Computed values

Task: estimate the r2SCAN on r2SCAN+rVV10 geometries result for a surface Mo atom (bonded to 10 Mo, and to O, Cl and Mo of the adsorbate; 0.2 Å above the adsorbate-free surface's top heavy atom) beside reacted MoO2Cl2 (split into ClMo (on Mo), 2 × O (on Mo) and Cl (on Mo)) on Mo(110) (clean surface) (adsorbate coverage of 0.89 per nm²) (remark: other products may be lower).
Answer: net Bader charge of the molybdenum atom in the ground state 0.48 e and Bader atomic charge q(Mo) in the core-hole final state, hole charge counted 0.03 e